ωB97M-V//ωB97X-D3(BJ) gives the removal of CHF2 from gaseous CF3OCHF2 to leave CF3O (parent molecule: difluoromethyl trifluoromethyl ether) (remark: not checked against measurements) a bond dissociation energy D_0 of 4.51 eV. r²SCAN-D4/SMD//B3LYP-D4 predicts that the aqueous cleavage of the Ge-Si bond of GeH(GeH3)(SiH3)-SiH3 (a cluster model of SiGe) by HF2⁻ (3 further explicit waters, etchant at 1 mol/L, direct path with no adduct) (remark: this method missed its lab check; the change with temperature is unreliable; ωB97M-V's barriers for Ge and SiGe are far above those from measured etch rates) has a common logarithm of the transition-state theory (TST) rate per bond per second in 1 molar etchant at 80 °C of -13.2. rev-vdW-DF2 gives SiClOCH3(ads) → CH3O(ads) + SiCl(ads) on TaSi2(10-12) with Si termination (remark: this method missed its lab check) an ETS − EIS, with the adsorbed reactant as initial state of 0.07 eV. B2GP-PLYP-D3(BJ)//ωB97X-D3(BJ) gives the gas-phase dissociative ionization e⁻ + HfF(NMe2) → HfF⁺ + NMe2 + 2 e⁻ (remark: not checked against measurements) a minimum energy thermochemically required for the reaction at 0 K of 11.18 eV. r²SCAN+rVV10 gives vacancy-compensated Al-doped Pca2₁ HfO2, Al on 6.25% of cation sites and vacancies on 1.56% of O sites ((111) film at +2% biaxial strain, one quasi-random Hf30Al2O63 cell, uniform polarization reversal with the polar and spacer layers swapping roles) (remark: this method missed its lab check; another path to the same state is lower; real films switch at far lower fields) a forward intrinsic coercive field (maximum-slope estimate from the switching path) of 12.6 MV/cm and a backward intrinsic coercive field (maximum-slope estimate from the switching path) of 7.1 MV/cm. rev-vdW-DF2//r²SCAN+rVV10 predicts that bis(tert-butylimido)bis(dimethylamido)molybdenum adsorbed on a full inhibitor layer of butanethiol (bound by BuSH → C4H9S* + ½ H2; 5.9 per nm²), less one molecule per cell, on bare Mo(110) (1.54 nm² cell) (remark: not checked against measurements; its electronic state is in doubt) has a ΔE_ads for the molecularly adsorbed state (negative = stable) of -0.68 eV. DFT-r2SCAN gives interstitial H in amorphous In-Ga-Zn oxide (In:Ga:Zn = 1:1:4) (156-atom sample no. 3, Fermi level at the conduction band minimum, against ½H2) (remark: a learned potential made the glass; not checked against measurements) a formation energy at the most stable site in charge state +1 of -1.14 eV and a minimum formation energy across sites in the -1 charge state, excluding non-hydride configurations at -1 of 0.85 eV. DFT-r2SCAN predicts that an O atom (bonded to 3 In at 2.06 to 2.13 Å) in glassy In2O3 (defect-free, quenched sample 4) (remark: such values missed their lab check; a learned potential made the glass) has a ¹⁷O quadrupole coupling constant (C_Q) of 5.30 MHz and an EFG asymmetry parameter η of 0.55.